Simulation summary

Co$_{2}$Ga$_{3}$Sn (space group Fmm2) by PET-OMat-S (machine-learned potential) => volume 15.9 Å³ per atom
Ag$_{8}$As (space group I4/mmm) by MACE-MPA-0 (machine-learned potential) => volume 18.1 Å³ per atom